{"formula": "(11-20) AsGaInN surface", "sg": "R3m", "case": "d_slab = 9.3 Å", "xc": "r²SCAN+D3(BJ)", "calculated smallest direct gap [eV]": 0.268}
{"formula": "(11-20) AgBr3 surface", "sg": "R-3m", "case": "d_slab = 12.5 Å", "xc": "HSE06", "calculated smallest direct gap [eV]": 1.463}
{"formula": "(001) ullmannite-type BiIrTe surface", "case": "d_slab = 9.8 Å", "xc": "HSE12", "calculated smallest direct gap [eV]": 0.834}
{"formula": "AlGaN2", "sg": "P3m1", "xc": "rSCAN", "calculated smallest direct gap [eV]": 3.255}
{"formula": "(11-20) CdPbS3Sn surface", "sg": "P3m1", "case": "d_slab = 8.1 Å", "xc": "sX-LDA", "calculated smallest direct gap [eV]": 2.011}
{"formula": "Ge2STe", "sg": "Pmc2_1", "case": "two-dimensional (2D) nanosheet, 1-layer slab", "xc": "HSE06", "calculated smallest direct gap [eV]": 1.476}
{"formula": "(001) CdGeK2Se4 surface", "sg": "I-42m", "case": "d_slab = 16.9 Å", "xc": "r²SCAN+D3(BJ)-ATM", "calculated smallest direct gap [eV]": 0.179}
{"formula": "(11-20) Br6CdCsSc surface", "sg": "P312", "case": "d_slab = 3.5 Å", "xc": "HSE06", "calculated smallest direct gap [eV]": 4.549}